DFT results

At the r2SCAN level, a Ga atom (bonded to 4 O; 2.69 Å from the defect) at interstitial H (charge -1; as H on metal; nearest metals Ga at 1.8 Å, In at 1.9 Å, Ga at 2.7 Å, Zn at 3.0 Å and In at 3.1 Å) in amorphous InGaZnO4 (remark: such values missed their lab check; a learned potential made the glass; usually not the lowest form at this charge; the sign means little, as η is near 1) shows a quadrupole coupling C_Q of ⁷¹Ga of 19.0 MHz and a field-gradient asymmetry η of 0.91.
According to HSE06 on r2SCAN geometries, a Ga atom (bonded to 4 O at 1.82 to 1.89 Å) (the lower in coupling of 2 such) in amorphous In-Ga-Zn oxide (In:Ga:Zn = 2:2:1) (defect-free, quenched sample 1) (remark: such values missed their lab check; a learned potential made the glass) has a quadrupole coupling C_Q of ⁷¹Ga of -21.1 MHz.
At the LAK on r2SCAN geometries level, a Ga atom (bonded to 4 O; 3.66 Å from the defect) at an O vacancy (charge 0; the missing O was bonded to 4 In; nearest metals In at 1.9 Å, In at 2.1 Å, In at 2.2 Å, Ga at 3.3 Å and In at 3.6 Å) in amorphous In-Ga oxide (In:Ga = 1:2) (remark: such values missed their lab check; a learned potential made the glass) shows a quadrupole coupling C_Q of ⁷¹Ga of 19.8 MHz.
According to HSE06 on r2SCAN geometries, a Ga atom (bonded to 5 O at 1.87 to 2.25 Å) in a-Ga-Zn-O (cation ratio Ga:Zn = 2:1) (defect-free, melt-quenched sample 2) (remark: such values missed their lab check; a learned potential made the glass) has a quadrupole coupling C_Q of ⁷¹Ga of 11.5 MHz.
At the LAK on r2SCAN geometries level, a Ga atom (bonded to 4 O at 1.77 to 1.88 Å) in amorphous In-Ga-Zn-O (In:Ga:Zn = 5:1:3) (defect-free, melt-quenched sample 2) (remark: such values missed their lab check; a learned potential made the glass; the sign means little, as η is near 1) shows a quadrupole coupling C_Q of ⁷¹Ga of -17.6 MHz.
At the r2SCAN level, a Ga atom (bonded to 4 O; 3.75 Å from the defect) at interstitial H (charge -1; as H on metal; nearest metals In at 1.7 Å, In at 3.1 Å, In at 3.3 Å, Ga at 3.6 Å and Zn at 3.7 Å) in amorphous In-Ga-Zn-O (In:Ga:Zn = 3:1:2) (remark: such values missed their lab check; a learned potential made the glass; usually not the lowest form at this charge) shows a quadrupole coupling C_Q of ⁷¹Ga of 10.1 MHz and a field-gradient asymmetry η of 0.57.
At the LAK on r2SCAN geometries level, a Ga atom (bonded to 4 O at 1.84 to 1.90 Å) (the higher in coupling of 2 such) in am-Ga2O3 (defect-free, melt-quenched sample 4) (remark: such values missed their lab check; a learned potential made the glass; the sign means little, as η is near 1) shows a quadrupole coupling C_Q of ⁷¹Ga of 15.2 MHz.
According to r2SCAN, a Ga atom (bonded to 5 O; 3.18 Å from the defect) at an O vacancy holding one H (charge +1; as H on metal; the missing O was bonded to 1 In and 2 Ga; nearest metals Ga at 2.0 Å, In at 2.0 Å, Ga at 2.4 Å, Ga at 3.5 Å and Zn at 3.5 Å) in amorphous In-Ga-Zn-O (In:Ga:Zn = 2:3:1) (remark: such values missed their lab check; a learned potential made the glass) has a quadrupole coupling C_Q of ⁷¹Ga of -21.0 MHz and a field-gradient asymmetry η of 0.27.
According to HSE06 on r2SCAN geometries, a Ga atom (with a share of the trapped electrons; neighbours O at 1.85, 1.85 and 1.97 Å; nearest metal In at 2.77 Å; 5.24 Å from the defect) at interstitial H (charge -1; as a hydroxyl; nearest metals Ga at 2.4 Å, Zn at 2.6 Å, Ga at 2.6 Å, Ga at 2.6 Å and In at 2.9 Å) in amorphous In-Ga-Zn-O (In:Ga:Zn = 2:1:1) (remark: such values missed their lab check; a learned potential made the glass; the structure isn't a minimum in HSE06; metals trap two of the electrons, and in HSE06 such forms are almost never as stable as charge +1; includes a lasting rearrangement of the glass) has a quadrupole coupling C_Q of ⁷¹Ga of 17.1 MHz and a field-gradient asymmetry η of 0.68.
According to r2SCAN, a Ga atom (bonded to 4 O at 1.80 to 1.86 Å) (the higher in coupling of 2 such) in amorphous In-Ga-Zn oxide (In:Ga:Zn = 1:3:2) (defect-free, quenched sample 4) (remark: such values missed their lab check; a learned potential made the glass) has a quadrupole coupling C_Q of ⁷¹Ga of 19.9 MHz and a field-gradient asymmetry η of 0.58.
According to r2SCAN, a Ga atom (bonded to 4 O; 3.77 Å from the defect) (the lower in coupling of 2 such) at an O vacancy holding one H (charge -1; as H on metal; the missing O was bonded to 1 In and 2 Ga; nearest metals Ga at 1.4 Å, In at 1.9 Å, Ga at 2.1 Å, In at 3.4 Å and Ga at 3.5 Å) in amorphous In-Ga-Zn-O (In:Ga:Zn = 1:4:1) (remark: such values missed their lab check; a learned potential made the glass; metals trap two of the electrons, and in HSE06 such forms are almost never as stable as charge +1) has a quadrupole coupling C_Q of ⁷¹Ga of 25.3 MHz and a field-gradient asymmetry η of 0.35.
At the HSE06 on r2SCAN geometries level, a Ga atom (bonded to 5 O; 2.77 Å from the defect) at interstitial H (charge -1; as a hydroxyl; nearest metals Zn at 2.4 Å, Ga at 2.5 Å, Ga at 2.6 Å, In at 2.8 Å and Ga at 2.8 Å) in amorphous In-Ga-Zn-O (In:Ga:Zn = 2:1:2) (remark: such values missed their lab check; a learned potential made the glass; the structure isn't a minimum in HSE06; it may ionize in a larger cell; metals trap two of the electrons, and in HSE06 such forms are almost never as stable as charge +1; includes a lasting rearrangement of the glass) shows a quadrupole coupling C_Q of ⁷¹Ga of 8.0 MHz.